Calculated properties

crystal & symmetry & case & functional & remark & strain normal to the (0001) plane [%] \\
\hline
alpha-silicon nitride & - & (0001) plane strained biaxially by +1.5% & PBEsol & - & -0.822 \\
NiCo$_2$SiGe & No. 187 & (0001) plane strained biaxially by -3% & PBE & - & 2.160 \\
Sr2Ag5Zn5 & P6mm & +1% biaxial strain in the (0001) plane & PBE & - & -0.698 \\
InAl3O6 & R3 & -1% biaxial strain in the (0001) plane & PBEsol & - & 0.638 \\
ReO3 & P6322 & -3% biaxial strain in the (0001) plane & PBEsol & - & 2.226 \\
InGaPAs & No. 160 & (0001) plane strained biaxially by +1.2% & r2SCAN & - & -0.636 \\
CrNbS$_4$ & No. 187 & (0001) plane strained biaxially by -1.2% & rVV10 & doubtful & 0.473 \\
PbSnSSe & No. 160 & (0001) plane strained biaxially by -2% & PBEsol & - & 2.210 \\
Hf6NiSb2 & P-62m & +1% biaxial strain in the (0001) plane & PBEsol & - & -0.892 \\
HfWN$_2$ & No. 174 & (0001) plane strained biaxially by +2.4% & PBE & - & -1.115 \\
hexagonal ReMo₂WSe₈ & P-6m2 & (0001) in-plane biaxial strain of -1% & PBE+D3(BJ) & - & 0.566 \\
ZrTiMo$_4$N$_6$ & No. 164 & (0001) plane strained biaxially by +1.5% & PBEsol & - & -0.785 \\
Li$_2$PtOsO$_6$ & No. 148 & (0001) plane strained biaxially by -2% & PBE & - & 1.966 \\
BiSbTe$_2$ & No. 156 & (0001) plane strained biaxially by +2.4% & PBE+D3(BJ) & - & -2.608 \\
VNbCN & No. 160 & (0001) plane strained biaxially by -0.8% & r2SCAN & - & 0.553 \\
Cd5ZnS6 & P3m1 & -0.5% biaxial strain in the (0001) plane & PBEsol & - & 0.434 \\
ordered Sc$_{0.75}$In$_{0.25}$N & No. 166 & (0001) plane strained biaxially by +1.6% & PBE & - & -0.751 \\
Zr$_3$CN & No. 161 & (0001) plane strained biaxially by +3% & PBEsol & - & -1.903 \\
In$_2$GaAlO$_6$ & No. 146 & (0001) plane strained biaxially by +1.2% & PBEsol & - & -1.033 \\
ordered AlP$_{0.5}$As$_{0.5}$ & No. 156 & (0001) plane strained biaxially by +2% & PBE & - & -0.884 \\
Al$_3$V$_3$N$_8$ & No. 166 & (0001) plane strained biaxially by -4.5% & PBE & - & 3.986 \\
LiPdGaF$_6$ & No. 163 & (0001) plane strained biaxially by +1% & r2SCAN & - & -1.218 \\
Li4TaBiV2O12 & R3 & +2.4% biaxial strain in the (0001) plane & PBEsol & - & -1.219 \\
ordered MoSe$_{1.5}$Te$_{0.5}$ & No. 156 & (0001) plane strained biaxially by +0.8% & rev-vdW-DF2 & - & -0.408 \\
Ti$_2$Sn & No. 194 & (0001) plane strained biaxially by +1% & PBEsol & - & -0.337 \\
TaWS4 & P-6m2 & +3% biaxial strain in the (0001) plane & r²SCAN+D3(BJ) & - & -0.847 \\
TaN & P-62m & -1.5% biaxial strain in the (0001) plane & PBEsol & - & 0.772 \\
4H-SiC & P63mc & +3% biaxial strain in the (0001) plane & PBE & - & -0.524 \\
LaYAl2S6 & R32 & +2.4% biaxial strain in the (0001) plane & PBEsol & - & -2.299 \\
NbTiSe$_3$Te & No. 156 & (0001) plane strained biaxially by +1.5% & r²SCAN+rVV10 & - & -0.948 \\
PdNi & No. 166 & (0001) plane strained biaxially by +1.5% & PBE & - & -1.069 \\
ordered GaP$_{0.5}$As$_{0.5}$ & No. 156 & (0001) plane strained biaxially by +1.6% & PBEsol & - & -0.580 \\